DFT results

With rev-vdW-DF2, we obtain for the reaction Mo(OH)Cl* → Mo(OH)* + Cl* on Mo/N-terminated β-Mo2N(001) (remark: this method puts whole depositions too far uphill) a reaction energy with each species adsorbed separately of 0.46 eV.

Calculations on a H interstitial in diamond cubic silicon (net spin 1 μB at charge 0 and 0 μB at charge -1, in a metastable form at charge 0) with HISS (remark: one charge is never the lowest (negative U); other motions may carry the capture; such barriers missed their lab check, and real ones can be far lower) yield a Marcus activation energy for hole capture by the defect in charge state -1 of 0.40 eV.

With r²SCAN, we obtain for Ag replacing In in c-indium oxide (C2-symmetric In site, neutral) an on-site IFC of Ag (softest axis) of 8.5 eV/Å², an intermediate principal on-site spring constant k_mid of silver of 25.6 eV/Å² and an Ag self-force constant along the stiffest principal axis of 26.3 eV/Å².

Calculations on subsurface interstitial F under the W(110) surface (1.8 F atoms/nm², most stable site 2.15 to 4.3 Å deep) with rev-vdW-DF2 yield a maximum displacement of the host atoms of 0.43 Å and an E_strain(host) of 2.53 eV.

With r2SCAN+rVV10, we obtain for Mn adatom on free-standing graphene with a F-passivated six-atom pore (one ring missing), one F on each of the 6 rim atoms (remark: this method missed its lab check; a lower state that displaces an atom of the sheet isn't counted) an Eb at the lowest-energy site, relative to the free atom (positive = bound) of 0.71 eV, a formation energy at the most stable site, referenced to bulk Mn of 2.75 eV and a relative energy of the deepest site (zero: adatom on pristine sheet) of -0.29 eV.

With rev-vdW-DF2 with HSE06 band edges, we obtain for Be replacing Al in α-alumina (with the pure elements as reservoirs) (remark: not checked against measurements) an energy of defect formation with the Fermi level at the gap centre of 1.62 eV and a defect charge state q (EF at midgap) of -1 e.

Calculations on an O-vacancy center near the dielectric/semiconductor interface of HfO2/SiO2/s-Si0.75Ge0.25(001) (strained to Si) (0.3 Å into the Si0.75Ge0.25 from interface 1, the upper (001) face of Si0.75Ge0.25 against SiO2, total charge 0, reaction: Si-Si + NH3 → Si-NH2 + H-Si) with r2SCAN + transition-state theory with a kT/h prefactor (remark: one path at one site in one model; not checked against measurements) yield a log10 of the ZPE-corrected forward rate constant in s⁻¹ at 125 °C of -32.1, a log10 of the ZPE-corrected forward rate constant in s⁻¹ at 400 °C of -13.5, a log10(k_rev/s⁻¹) with zero-point energy correction at 125 °C of -3.4 and a log10(k_rev/s⁻¹) with zero-point energy correction at 400 °C of 3.5.

With r2SCAN+rVV10, we obtain for the etch step (*O)3SnF + H2O(g) → (*O)2SnF(OH)···*OH (H2O adding across the Sn-O back bond; Sn in place of the reacting Si atom) on OH-terminated SiO2(101) (α-cristobalite, single silanols, 4.9 OH nm⁻²) (1.63 nm² cell) a vacuum-aligned HOMO level of the starting slab of -8.28 eV, a vacuum-referenced lowest unoccupied eigenvalue of the slab prior to the step of -3.32 eV and a change in outward dipole moment per cell from the initial surface to the transition state of -0.01 e Å.

With r2SCAN+rVV10, we obtain for the etch step (*NH)2(*O)Si(OH) + HF(g) + HF(g) → (*NH)2(*O)SiF + HF(g) + H2O(g) (HF replacing OH, with a second HF as the proton's relay) on amorphous Si2N2O surface with 1.7 NH2/nm², 3.4 OH/nm² and 3.4 NH/nm² (at the Si that starts bonded to O at 1.62, O at 1.66, N at 1.70 and N at 1.73 Å, whose 1.62 Å bond breaks, 1.18 nm² cell) (remark: its edge-sharing tetrahedra may be unusually reactive; one patch of a glass that a learned potential made; one site of one small amorphous model; the surface is metastable, as it has a lower form) a length of the new silicon–fluorine bond in the reaction product of 1.59 Å.

With scalar-relativistic PBE0, we obtain for an isolated pair of neutral Mg and Zr atoms (lowest electronic state found, relative to the separate atoms) (remark: not checked against measurements) an interatomic potential energy U(r) at r = 0.2 Å of 9048.4 eV, an interatomic potential energy U(r) at r = 0.25 Å of 5607.6 eV, an interatomic potential energy U(r) at r = 0.3 Å of 3651.8 eV, an interatomic potential energy U(r) at r = 0.35 Å of 2499.0 eV, an interatomic potential energy U(r) at r = 0.4 Å of 1787.7 eV and an interatomic potential energy U(r) at r = 0.45 Å of 1320.8 eV.

Calculations on the reaction TeF6(g) + e⁻ → TeF5⁺(g) + F⁻(g) + e⁻ with r2SCAN-D4//ωB97X-D3(BJ) (remark: not checked against measurements) yield a thermochemical threshold at 0 K of 11.65 eV.

With r2SCAN+rVV10, we obtain for polar orthorhombic (Pca21) ZrO2 with Ni on 6.25% of the cation sites and compensating vacancies on 3.12% of the O sites (stress-free, one quasi-random Zr30Ni2O62 cell, uniform polarization reversal with oxygen crossing the cation planes, through Pbcm) (remark: this method missed its lab check; real films switch at far lower fields) a theoretical intrinsic coercivity from the steepest slope of the polarization-reversal path, forward of 24.4 MV/cm and an intrinsic coercive field from max. dE/dP along the path, backward switching of 10.7 MV/cm.

With B2GP-PLYP-D3(BJ)//ωB97X-D3(BJ), we obtain for the gas-phase dissociative ionization e⁻ + TaCl3(OiPr) → TaCl3⁺ + OiPr + 2 e⁻ (remark: not checked against measurements) a thermochemical threshold at 0 K of 12.30 eV.

Calculations on the reaction SiH3(NiPr2) → SiH2(NiPr2)* + H* (SiH3(NiPr2) = (diisopropylamino)silane) at a full inhibitor layer of aniline (bound by aniline → C6H6N* + ½ H2; 5.4 per nm²), less one molecule per cell, on Cu(111) (clean surface) (1.48 nm² cell) with rev-vdW-DF2//r2SCAN+rVV10 (remark: not checked against measurements) yield a reaction energy to the adsorbed products, relative to the separated reactants of 1.72 eV.

With optB88-vdW//rev-vdW-DF2, we obtain for the reaction Mo((CH3)3CN)Cl* → Mo((CH3)3CN)* + Cl* on Mo(110) (remark: the same calculation in rev-vdW-DF2 missed its lab check) a forward activation barrier from the adsorbed reactant of 0.37 eV.

Calculations on a N2_i molecule in a-In-Ga-Zn-O at an In:Ga:Zn atomic ratio of 2:1:3 (at a site beside a void where it rests at charge 0 as an N2 molecule, with N bonded to Zn at 2.24 Å, Zn at 2.46 Å, and N bonded to no metal, Fermi level at the conduction band minimum, against N2 gas) with HISS (remark: a learned potential made the glass; not checked against measurements; without dispersion; one site in one model) yield an E_form, charge state 0 of 1.88 eV.

With HSE06-D3(BJ)//r2SCAN+rVV10, we obtain for MoCl5 adsorbed on a full inhibitor layer of aniline (bound by aniline + OH* → C6H6N* + H2O; 3.6 per nm²) on native cobalt oxide, modelled as wurtzite CoO(0001) with 5.7 bridging OH/nm² (1.40 nm² cell) (remark: not checked against measurements; includes a rearrangement of the surface; it binds more strongly between the inhibitors; the adsorbed precursor is ionized, so this holds only at about one per cell) a molecular E_ads, negative for exothermic adsorption of -1.93 eV.

With HSE, we obtain for a C interstitial in zincblende SiGe (an ordered alloy, net spin 0 μB at charge 0 and 1 μB at charge -1) (remark: from an extrapolated curve; such barriers missed their lab check, and real ones can be far lower) a classical h⁺ capture barrier (CCD curve crossing, q_initial = -1) of 0.91 eV.

Calculations on a freestanding HfO2 membrane with (101) faces and 7 cation layers, derived from the polar oIII polymorph (Pca2_1) (polar axis c, bare) with r2SCAN+rVV10 (remark: not checked against measurements; it may have no barrier to the lower form; only metastable) yield a vacuum level difference between the polar faces (positive minus negative) of -2.31 eV.

With RPBE//rev-vdW-DF2, we obtain for the SiIN(CH3)2* → N(CH3)2* + SiI* step on the Si-terminated ZrSi2(021) slab (bulk axes ordered c < a < b) (remark: not checked against measurements) a reaction energy with each species adsorbed separately of -0.66 eV.

Calculations on the reaction Ru(EtCp)2 → C14H17Ru* + H* (by C-H scission; Ru(EtCp)2 = bis(ethylcyclopentadienyl)ruthenium) at a full inhibitor layer of acetic acid (bound by AcOH → C2H3O2* + ½ H2; 6.8 per nm²) on bare Co(0001) (1.47 nm² cell, gas at 10 Pa) with transition-state theory on rev-vdW-DF2//r2SCAN+rVV10 (remark: not checked against measurements; an unconfirmed saddle; the inhibitors move aside, over an unknown barrier; with estimated vibrations) yield an Arrhenius activation energy of the reaction from the adsorbed state at 250 °C of 1.94 eV, a log k (base 10, k in s⁻¹) for the surface reaction from the adsorbed state at 250 °C of -5.6, a log10 of the backward rate constant (s⁻¹) at 250 °C of 9.7 and a log10 of the reaction probability at 250 °C of -19.4.

With LAK + Boltzmann transport with a constant mean free path, we obtain for RhSn4 [I41/acd] (r2SCAN structure) (remark: the same calculation in r2SCAN missed its lab check) a nH(295 K) from the magnitude of the mean Hall coefficient of 6.04 ×10²² cm⁻³ and a μ_Hall/ℓ (T = 295 K, MFP ℓ in nm) of 0.444 cm²/(V s).

With ωB97M-V/SMD//B3LYP-D4, we obtain for the aqueous-phase H3PO4 attack that cleaves the Al–O bond of the Al-silicate model cluster Al(OH)2(H2O)-OSi(OH)3 (3 further explicit waters, etchant at 1 mol/L, a path on which the metal first binds the new group) (remark: this method missed its lab check; includes the metal's uptake of water; the metal may hold too few waters; forms with a further bridge, which can be much lower, were left out) a Gibbs free energy of the third intermediate (bond intact, new non-water ligand on the metal) relative to the separated reactants at 25 °C of -16.5 kJ mol⁻¹, a relative Gibbs energy of TS4 (Al-O bond breaking, 25 °C, separated reactants set to zero) of -6.8 kJ mol⁻¹ and a ΔGPC relative to isolated reactants (T = 25 °C) of -23.4 kJ mol⁻¹.

Calculations on an N atom (in C2H8N, which has no bond to the surface; bonded to 2 H and 2 C; donating 2 H bonds to O) of reacted HNMe2 (turned into C2H8N (with H from the slab, with no bond to the surface)) on TiN(111), with a full layer of O in the places of the next N, and H on one O in three (coverage 1.08 per nm²) with PBEsol ΔSCF on r2SCAN+rVV10 geometries (remark: not checked against measurements; an idealized termination; other products may be lower; the hole is probably overscreened in this small cell; a charge-transfer final state, so the main line may lie higher) yield a core-level N 1s binding-energy shift (relative to N bonded to H and 2 C in gaseous HNMe2, after adding the adsorbate-free surface's work function) of 1.12 eV.